DFT results

| crystal | symmetry | functional | lattice constant a [Å] | lattice constant b [Å] | lattice constant c [Å] | density [g/cm³] | mean distance to the nearest neighbour [Å] | β of the conventional cell [°] |
|---|---|---|---|---|---|---|---|---|
| Fe$_{7}$Co | C2/m | DFT-PBE | 4.917 | 16.09 | 2.462 | 8.137 | 2.454 | 109.5 |